First-principles data

Crystal & Symmetry & Theory & Energy of formation [eV per atom] \\
\hline
monoclinic Co$_{4}$B$_{3}$ & C2/c & r2SCAN & -0.2 \\
rhombohedral MgSiF$_{6}$ (magnesium hexafluorosilicate) & R-3 & r2SCAN+rVV10 & -3.7 \\
tetragonal Pt$_{4}$Co$_{3}$ & I4/mmm & r2SCAN & -0.1 \\
Mn3IrGe & P213 & r2SCAN & -0.3 \\